Compound & Symmetry & System & Theory & Remark & Result \\
\hline
ZnSiO3 & C2/m & - & HSE06@PBE & - & calculated direct gap Eg,dir 4.379 eV \\
Sr2Hg4CdAl & R-3m & - & WC & - & calculated energy band gap 0.0 eV \\
SrFe2TiO6 & R32 & - & LAK & not the ground state; doubtful: it includes the strain energy of another functional's geometry & ΔHf -2.3 eV/atom \\
HfNb2MoSi4 & Pmmm & at a pressure of 10 GPa & PBE & - & calculated energy band gap 0.0 eV \\